formula  symmetry  theory  net magnetic moment [μB/atom]
hexagonal cadmium molybdenum nitride CdMoN2  P6_3/mmc  r2SCAN  0.0
tetragonal strontium palladium phosphide Sr2Pd4P3  I-4m2  r2SCAN  0.0